First-principles data

[HSE] AsGa, As_Ga-O_As complex, charge 0, spin 1/2, about C3v symmetry, nucleus: As with 4 Ga at 2.45 to 2.51 Å, 4.54 Å from the atom with the most spin, mean of 6 alike (remark: this charge is never the stable one; the cell is far too small for this state; the isotropic part lacks core polarization; in a test radical the isotropic part was over 25% off the all-electron value): isotropic part of the ⁷⁵As hyperfine interaction = 74.8 MHz, b(⁷⁵As) (anisotropic hf term, A∥ = a + 2b) = 2.85 MHz